Simulation summary

formula; symmetry; case; functional; remark; calculated electronic band gap [eV]
Ca2Ta2O7; C2/m; -; HSE06; -; 6.30
Ca2MgAg3; P-3m1; (10-10) surface, 8.7 Å film; HSE06; -; 0.00
Al₂PtBa (001) surface; Cmcm; 11.0 Å thick film; rMS-RPBEl; -; 0.00
Sn₇Ti₁₀ (10-11) surface; P-31m; 8.7 Å thick film; HISS; -; 0.00
DyRuAsO; P4/nmm; -; PBEsol+DMFT; 4f levels left out; 0.00
GaIn₂P₂As (11-20) surface; P-3m1; 9.5 Å thick film; HSEsol; -; 0.00
MnFe3Ni; R3m; (11-20) surface, 8.5 Å film; r2SCAN; -; 0.00
CoTa₄Si (100) surface; I422; 9.2 Å thick film; PBEsol; -; 0.00
ULi₆O₆ (10-11) surface; R-3m; 15.5 Å thick film; HSE06; -; 4.13
SnCuPd₄ (100) surface; C2/m; 9.0 Å thick film; r2SCAN+SOC; -; 0.00
AlInSe₂ (110) surface; P-1; 14.1 Å thick film; vdW-DF3-opt1; -; 1.00
AlCs₂HF₄; P4/mmm; -; MGGAC; -; 5.62
CuMg₂As₂O₈; P-1; -; HSE06; -; 4.10
Pt₁₂Si₃Ge; Cm; -; MS-PBEl; -; 0.00
AgAu₂ (100) surface; Pnma; 8.7 Å thick film; HSE06; -; 0.00
NiMg₂Br₆; C2/m; ultrathin sheet, 2-layer; HSE06+D3; -; 3.59